NdFe4As12 skutterudite: theory against experiment

Lattice constant a: calculated: PBE 8.353 Å | measured: 8.309 Å (filled skutterudite)